r²SCAN run on zinc-blende GaAs, Li at an interstitial site, q = +1 finished: Li-As bond length (4 nearest As atoms) = 2.50 angstrom, k_stretch(Li–As) for the 4 nearest As atoms = 2.1 eV/Å², Li-Ga bond length (6 nearest Ga atoms) = 2.89 angstrom, k_stretch(Li–Ga) for the 6 nearest Ga atoms = 0.9 eV/Å²